First-principles data

Co2 Mn2 Zn1 in R$\bar{3}$m, no. 166 / r2SCAN / V/N: 12.7 Å3/atom
Au1 Cs1 S3 in C2/c, no. 15 / r2SCAN+rVV10 / ρ: 4.86 g/cm³ / energy relative to competing phases: 50 meV/atom / energy of cohesion: 3.29 eV atom⁻¹
Bi1 I1 Ru1 in P2$_{1}$/m, no. 11 / r2SCAN / net magnetic moment μ: 0.00 μB/atom
As1 I1 Th1 in R$\bar{3}$m, no. 166 / r2SCAN+D4 / V/N: 36.4 Å3/atom
Cr1 F1 O4 S1 in I$\bar{4}$, no. 82 / HSE06 / decrease in HSE06 E$_{g}$ on switching to the FM configuration: 0.84 eV / HSE06 band gap E$_{g}$ for ferromagnetic ordering: 3.62 eV
Ba2 Bi1 I3 Rb2 in R$\bar{3}$m, no. 166 / an optimally tuned hybrid (PBE-based) / optimally tuned α$_{SR}$: 32.4 % / Wannier function spread (tuning orbital): 6.64 Å²
Hg2 Li6 S5 in C2/m, no. 12 / r2SCAN / V/N: 21.3 Å3/atom
Sm30O44(O2) in C2/m / r2SCAN / ρ: 7.68 g/cm³ / energy relative to competing phases: 23 meV/atom
As1 Hf1 O7 V1 in R3, no. 146 / r2SCAN / ρ: 3.86 g/cm³ / energy of cohesion: 5.87 eV atom⁻¹
Cs3 F6 Y1 in R$\bar{3}$, no. 148 / DD-r2SCANH with spin-orbit coupling / theoretical bandgap: 11.42 eV
cubic pyrochlore Ca$_{2}$Os$_{2}$O$_{7}$ / r2SCAN / net magnetic moment μ: 0.55 μB/atom
F5 K1 Ti1 in P6$_{3}$/mmc, no. 194 / PBE / net magnetic moment μ: 0.00 μB/atom
Co1 F6 Tl1 in P$\bar{1}$, no. 2 / r2SCAN+U / highest magnetic moment on any atom: 3.13 μB / μ_0M_s: 0.00 T / energy advantage of parallel spin alignment over the best alternative arrangement: -6 meV per magnetic atom
Mn(OH)$_{3}$·H$_{2}$O in Pc, no. 7 / r2SCAN / V/N: 7.2 Å3/atom
Mg2C3 in Pnnm / DD-r2SCANH / minimum direct energy gap less the fundamental gap with the dielectric-dependent hybrid DD-r²SCANH: 1.07 eV
Sr2PtH6 in Cmce / r2SCAN / ρ: 5.75 g/cm³ / energy relative to competing phases: -30 meV/atom / energy of cohesion: 3.26 eV atom⁻¹